Simulation summary

## Zn(IO3)(OH) (space group Cc)
r2SCAN and r2SCAN+rVV10 results
remark: signs depend on the cell's orientation
Pockels coefficient r11: 1.72 pm/V
Pockels coefficient r62: 1.39 pm/V
Pockels coefficient r51: 1.32 pm/V
Pockels coefficient r53: -0.45 pm/V